tetragonal BaSrZr2O6 (I-42m, No. 121) by DFT-HSE06 → optical permittivity ε_opt 4.14, lowest zone-center optical phonon frequency -49 1/cm, top of the phonon spectrum at Γ with the LO–TO correction applied 806 1/cm